DFT results

r²SCAN + Landauer transport gives interstitial O at the asymmetric 86° grain boundary (8 -9 1 5)/(4 -3 -1 -15) in hcp Ru (site ranked 2 of 143 from the most stable by a learned potential, 0.97 solute atoms per nm²) (remark: this method missed its lab check on pure metals' clean boundaries) a specific resistance added to the clean boundary's of 0.032 fΩ m², a specific resistance of 0.846 fΩ m², a mean electron reflection probability (incident from the (8 -9 1 5) grain) of 55.2 %, a mean electron reflection probability (incident from the (4 -3 -1 -15) grain) of 61.0 % and a Landauer conductance per area of 0.6871 ×10¹⁵ S/m².
r²SCAN + Landauer transport predicts that the Ru-doped Σ13 (431)[-111] symmetric tilt grain boundary of bcc Mo (substitutional (Mo replaced), solute loading 3.95 atoms per nm²) (remark: this method missed its lab check on pure metals' clean boundaries; may not be converged) has a specific resistance added to the clean boundary's of 0.027 fΩ m², a specific resistance of 0.838 fΩ m², a mean electron reflection probability of 49.8 % and a Landauer conductance per area of 0.5940 ×10¹⁵ S/m².
LAK + Landauer transport gives Cl substituting for Ni at the Σ7 (321)[-111] symmetric tilt grain boundary in CsCl-type NiAl (3.26 solute atoms per nm²) (remark: the same calculation in r2SCAN missed its lab check on pure metals' clean boundaries; the solute changed the boundary's structure; may not be converged) a specific resistance added to the clean boundary's of 0.506 fΩ m², a specific resistance of 1.30 fΩ m², a mean electron reflection probability of 57.5 % and a Landauer conductance per area of 0.4434 ×10¹⁵ S/m².
r²SCAN + Landauer transport predicts that the Si-decorated Σ7(321)/[-111] STGB in fcc-Rh (substitutional (Rh replaced), solute loading 3.7 atoms per nm²) (remark: this method missed its lab check on pure metals' clean boundaries; the solute changed the boundary's structure; may not be converged) has a specific resistance added to the clean boundary's of -0.051 fΩ m², a specific resistance of 0.452 fΩ m², a mean electron reflection probability of 51.1 % and a Landauer conductance per area of 1.130 ×10¹⁵ S/m².
r²SCAN + Landauer transport predicts that O solute at an interstitial site of the Σ27 (1 -4 1)/(-11 -4 5) asymmetric boundary in fcc Cu, 35.4° (position 83 in the MLIP stability order of 91 sites (most stable = 1), coverage of 1.23 solute atoms per nm²) (remark: this method missed its lab check on pure metals' clean boundaries) has a specific resistance added to the clean boundary's of 0.129 fΩ m², a specific resistance of 0.296 fΩ m², a mean electron reflection probability of 25.1 % and a Landauer conductance per area of 0.8472 ×10¹⁵ S/m².
r²SCAN + Landauer transport gives W on the Ru site at the Σ3 (112)[1-10] symmetric tilt grain boundary of CsCl-type RuAl (number of solute atoms per unit GB area = 4.59 nm⁻²) (remark: this method missed its lab check on pure metals' clean boundaries; the solute changed the boundary's structure; may not be converged) a specific resistance added to the clean boundary's of 0.814 fΩ m², a specific resistance of 1.47 fΩ m², a mean electron reflection probability of 66.7 % and a Landauer conductance per area of 0.4544 ×10¹⁵ S/m².
r²SCAN + Landauer transport predicts that Sn segregated at the fcc Ir Σ5 (210)[001] symmetric tilt GB (substitutional (Ir replaced), solute loading 1.21 atoms per nm²) (remark: this method missed its lab check on pure metals' clean boundaries; may not be converged) has a specific resistance added to the clean boundary's of 0.075 fΩ m², a specific resistance of 0.530 fΩ m², a mean electron reflection probability of 52.1 % and a Landauer conductance per area of 0.9827 ×10¹⁵ S/m².
PBEsol + Landauer transport predicts that S on the Ni site at the (111) twin boundary in MnP-type NiSi (number of solute atoms per unit GB area = 0.88 nm⁻²) (remark: the same calculation in r2SCAN missed its lab check on pure metals' clean boundaries; may not be converged) has a specific resistance added to the clean boundary's of -0.030 fΩ m², a specific resistance of 1.44 fΩ m², a mean electron reflection probability of 47.3 % and a Landauer conductance per area of 0.3274 ×10¹⁵ S/m².
PBEsol + Landauer transport gives zinc substituted on the Cu sublattice at the symmetric (101)[010] tilt grain boundary in θ-CuAl2 (number of solute atoms per unit GB area = 4.34 nm⁻²) (remark: the same calculation in r2SCAN missed its lab check on pure metals' clean boundaries; a lower structure of the clean boundary exists; the solute hardly binds there; the solute's site lies off the boundary plane; may not be converged) a specific resistance added to the clean boundary's of 0.051 fΩ m², a specific resistance of 0.689 fΩ m², a mean electron reflection probability of 41.1 % and a Landauer conductance per area of 0.5961 ×10¹⁵ S/m².